Calculated properties

r2SCAN gives Si4C (I41/amd) a density of states within about 0.4 eV of the Fermi level of 0.081 states/eV per atom. HSE06 predicts that a (100) film of MoCo2Pt (about 7 Å thick, with Ir for the outermost Co) has a net magnetic moment of 0.36 μB/atom. r2SCAN+rVV10+SOC predicts that Sc₃In₂Te₆ (C2/m) (remark: doubtful: it includes the strain energy of another functional's geometry) has a formation energy of -1.06 eV/atom. r2SCAN gives the (10-10) surface of UCuGa (P63/mmc) (7.9 Å film) a density of states within about 0.2 eV of the Fermi level of 1.035 states/eV per atom, a spin polarisation near the Fermi level of 40.07 % and a largest spin moment on one atom of 2.462 μB. r2SCAN predicts that the Ag₃In₂Sn₂(110) surface (C2/m) (9.0 Å film) has a density of states within about 0.2 eV of the Fermi level of 0.347 states/eV per atom. PBEsol predicts that the Mg₂Cd₃STe₄(112̄0) surface (R3m) (4.5 Å film) has a calculated smallest direct gap of 2.383 eV. rVV10 predicts that Ir substituting for S (site 2 of 3) in TiS3 (P21/m) (1 in 24) has a substitution energy of 2.72 eV. SOGGA predicts that Ge substituting for Sn in PtAu2Sn3 (R-3c) (1 in 12) has a density of states within about 0.4 eV of the Fermi level of 0.377 states/eV per atom. PBEsol gives Cs2YbCl4 (I4/mmm) (remark: 4f levels left out) a calculated band gap of 5.16 eV. r2SCAN+D3(BJ) predicts that SnZnSe₂ (P6₃mc) has a hole mass (harmonic mean over directions) of 0.406 m_e. PBEsol predicts that HfWNiSi3 (Pm) has a density of states within about 0.4 eV of the Fermi level of 0.430 states/eV per atom. MS-B86bl predicts that RaAg2SiS4 (I222) has a volume of 25.3 Å³/atom. MACE-MPA-0 (machine-learned potential) predicts that the RhAsS(100) surface (Pmn2₁) (9.1 Å film) has a surface energy of 1.20 J/m2. PBEsol+DMFT gives Hf₈Co₄Sn₃Sb (Cm) a largest lasting moment of a d shell in the paramagnet of 0.129 μB, a largest instantaneous moment of a d shell of 1.441 μB and a mass enhancement of the quasiparticles of 1.093. PBEsol predicts that CaTaNO₂ (I4/mcm) has an elastic constant C13 of 104.4 GPa, an elastic constant C33 of 522.8 GPa, an elastic constant C44 of 116.8 GPa, a Poisson's ratio (Hill average) of 0.235, a longitudinal speed of sound in a polycrystal of 7.017 km/s and a transverse speed of sound in a polycrystal of 4.128 km/s. HSE06 gives the (10-10) surface of AgMnSe2 (P-3m1) (6.5 Å film) a work function of 5.76 eV.